Computed values

crystal	system	method	remark	activation energy of the forward reaction [eV]	reverse reaction barrier [eV]	energy of reaction (final minus initial state) [eV]
regular O atom near the interface of amorphous SiO2 on β-Ga2O3(-201)	1.2 Å into the β-Ga2O3 from interface 2, total charge +1, reaction: O-H → H on another O, sought towards the channel's middle	r²SCAN	one path at one site in one model; not checked against measurements	0.86	1.10	-0.24